| Compound | Space group | Theory | Result |
|---|---|---|---|
| Cu1 La2 Ni1 O6 | R-3 | r2SCAN+U | La 5d PDOS at EF (states/eV/La atom) 0.010; La 4f PDOS at EF (states/eV/La atom) 0.003; Cu 3d PDOS at EF (states/eV/Cu atom) 0.28; Ni 3d PDOS at EF (states/eV/Ni atom) 0.29; O 2p PDOS at EF (states/eV/O atom) 0.11 |
| Cu1 Nb1 Si1 | P4/nmm | r²SCAN | Nb 4d PDOS at EF (states/eV/Nb atom) 0.34; Cu 3d PDOS at EF (states/eV/Cu atom) 0.027; Si 3p PDOS at EF (states/eV/Si atom) 0.044 |
| Ca1 Ge4 Pd4 Sc2 | Immm | r²SCAN | Ca 3d PDOS at EF (states/eV/Ca atom) 0.20; Sc 3d PDOS at EF (states/eV/Sc atom) 0.42; Pd 4d PDOS at EF (states/eV/Pd atom) 0.17; Ge 4s PDOS at EF (states/eV/Ge atom) 0.012; Ge 4p PDOS at EF (states/eV/Ge atom) 0.32 |
| In5 Pt1 Sr1 | P4/mmm | r²SCAN | Sr 4d PDOS at EF (states/eV/Sr atom) 0.32; Pt 5d PDOS at EF (states/eV/Pt atom) 0.18; In 5s PDOS at EF (states/eV/In atom) 0.070; In 5p PDOS at EF (states/eV/In atom) 0.27 |